First-principles data

H_i in a-In-Zn-O (In:Zn = 2:1), averaged over samples / r2SCAN + transition-state theory (remark: a learned potential made the glass; the activation energy is too high, to judge by measurements) / log10 of the defect's diffusivity in cm²/s (charge +1, at 100 °C): -18.0 / log10 of the defect's diffusivity in cm²/s (charge +1, at 200 °C): -14.5 / log10 of the defect's diffusivity in cm²/s (charge +1, at 300 °C): -12.2 / log10 of the defect's diffusivity in cm²/s (charge +1, at 400 °C): -10.6